Simulation summary

Formula & Case & Functional & Fraction of the surface shadowed by the molecules' van der Waals spheres & Diameter of the largest gap in the layer [Å] & Mean vertical distance from the surface to the molecules' topmost atoms [Å] \\
\hline
bare molybdenum(110) & inhibitor layer of hexafluoroacetylacetone (enol) (bound by Hhfac → C5HO2F6* + ½ H2), 1.54 nm² supercell, coverage of 0.7 molecules/nm² & r2SCAN+rVV10 & 0.28 & 7.8 & 4.3 \\